First-principles data

CrFe3B3 in Pnma, double counting: fixed, bands: pbesol, kelvin: 600; PBEsol+DMFT at 600 K with a fixed double counting, paramagnetic; DMFT bandgap E_g in the PM phase 0.0 eV; DFT+DMFT mass enhancement factor 2.89; DMFT Sommerfeld coefficient per mole of formula units 97.3 mJ/(mol K²); long-lived local magnetic moment (DMFT) 1.38 Bohr magnetons; instantaneous local moment from dynamical mean-field theory 2.12 Bohr magnetons
Y2Fe2Al in Immm, no. 71, double counting: fixed, bands: r2scan, kelvin: 600; r2SCAN+DMFT at 600 K with a fixed double counting; proportion of states on the magnetic ions at the poorer edge of the DMFT band gap, defined as 0 if the gap is absent or set by a broad band 0.00 %
Ca2ZrO4 in P21/c, no. 14; DFT-r2SCAN; compression modulus 132 GPa
K10MgSc8GeS20 in P2; DFT-HSE06; volume per atom 22.8 Å³/atom
MnPdPt in Pmmm, no. 47; DFT-r2SCAN; net magnetization 0.39 μ_B/atom
V5B6 in Cmmm; DFT-r2SCAN; compression modulus 291 GPa
Ba2V5As5 in I4/m, no. 87; DFT-PBEsol; theoretical band-gap energy 0.00 eV
In2B3 in C2/m, no. 12; DFT-r2SCAN; net magnetization 0.00 μ_B/atom
NaSc5Ti2VN9 in P3m1, no. 156, double counting: fixed, bands: r2scan, kelvin: 600; r2SCAN+DMFT at 600 K with a fixed double counting; proportion of states on the magnetic ions at the poorer edge of the DMFT band gap, defined as 0 if the gap is absent or set by a broad band 0.00 %
Fe7As17(24-1) surface in C2/m, no. 12; DFT-r2SCAN; surface energy σ 0.79 J/m2
NbFeB2 in Amm2, no. 38; DFT-PBEsol; net magnetization 0.43 μ_B/atom
CdSn2Sb2 in I41/amd, no. 141; r2SCAN+rVV10; volumetric mass density 5.69 g/cm3; cohesive energy 2.79 eV atom⁻¹; DOS at the Fermi level 0.117 per eV per atom